DFT results

CoNbRu (P6$_3$/mmc)
functional: PBEsol
remark: without LO-TO splitting
highest zone-center phonon frequency: 259 cm-1